Calculated properties

Crystal & Space group & Functional & Result \\
\hline
IrNdGe & Pnma & r²SCAN & resistivity times mean free path along worst axis 22.9 ×10⁻¹⁶ Ω m² \\
Al₂Mg₂Tm₃ & Cmmm & r²SCAN & states at the Fermi level 0.68 per eV per atom \\
Pt3Cu8 & C2/m & r²SCAN & formation energy -0.15 eV/atom \\
AlGaRuCo & F4̄3m & r²SCAN & colour CIELAB (L*) 76; colour CIELAB (a*) 0.00; colour CIELAB (b*) 8; colour CIELAB (C*) 8 \\
AgPdCa₄ & C2/c & r²SCAN & electrons per atom (filled shells, Pd 4d) 9.7; band centre from the Fermi level (filled shells, Pd 4d) -3.06 eV; electrons per atom (filled shells, Ag 4d) 9.9; band centre from the Fermi level (filled shells, Ag 4d) -5.10 eV \\
NaAt & Fm3̄m & r2SCAN with spin–orbit coupling & valence split off energy 3.23 eV; valence spin splitting 0.00 meV; valence spin splitting coefficient α 0.00 eV Å; conduction spin splitting 0.00 meV; conduction spin splitting coefficient α 0.00 eV Å \\
Ni₂AsTe & P6̄m2 & r²SCAN & states at the Fermi level per eV per atom of its element (Ni 3d) 0.68; states at the Fermi level per eV per atom of its element (As 4s) 0.095; states at the Fermi level per eV per atom of its element (As 4p) 0.39; states at the Fermi level per eV per atom of its element (Te 5s) 0.062; states at the Fermi level per eV per atom of its element (Te 5p) 0.43 \\
RhCoMnSb & F4̄3m & r2SCAN with spin–orbit coupling & orbital moments (spins along a, Mn) 0.018 μB; orbital moments (spins along a, Co) 0.049 μB; orbital moments (spins along a, Rh) 0.019 μB \\
Fe5Co2 & C2/m & r²SCAN & nearest neighbours (Fe–Co) 2.43 Å; nearest neighbours (Fe–Fe) 2.46 Å \\
Cr₂MoV₂ & R3̄m & r²SCAN & plasma frequency 5.34 eV; rms Fermi velocity 4.99 ×10⁵ m/s; resistivity times mean free path 9.15 ×10⁻¹⁶ Ω m²; lowest plasma frequency 4.85 eV; highest plasma frequency 5.57 eV; resistivity times mean free path along best axis 8.47 ×10⁻¹⁶ Ω m² \\
Li₇N₂I & R3m & r²SCAN & electron mass (in the ab plane) 0.37 m_e; electron mass (along c) 0.32 m_e \\
Cs₄GeO₄ & P1̄ & r²SCAN & electrons per atom (filled shells, O 2p) 5.2; band centre from the valence band top (filled shells, O 2p) -1.05 eV \\
ordered K₀.₅Li₁.₅PaS₃ & C2/m & r2SCAN shifted to the HSE06 gap & theoretical onset above band gap 0.13 eV; onset of direct absorption at 10 per μm 2.07 eV; direct absorption at 589 nm 18 per μm; efficiency of an ideal solar cell 0.5 μm thick by direct absorption 18.1 % \\
Ni₉CrV₂ & P4/mmm & r²SCAN & nearest neighbours (V–Ni) 2.42 Å; nearest neighbours (Ni–Ni) 2.47 Å; nearest neighbours (Cr–Ni) 2.50 Å \\
Y₅BTe₄ & I4 & r2SCAN+rVV10 & resistivity times mean free path along worst axis 28.9 ×10⁻¹⁶ Ω m² \\
W₂VTi & F4̄3m & r²SCAN & mean Bader charge (Ti) 1.20 e; mean Bader charge (V) 0.65 e; mean Bader charge (W) -0.92 e \\